First-principles data

The reaction F* + RuO4 → RuO4F* (bound by one of its O in the place of that F) on amorphous HfO2 surface with 6.7 F atoms per nm² (slab cell with a surface area of 1.19 nm²) was studied in r²SCAN+rVV10 (remark: one patch of a glass that a learned potential made; the slab has a lower form), where its newly formed Ru-F bond length in the product equals 2.34 Å and its newly formed O-Hf bond length in the product equals 2.13 Å.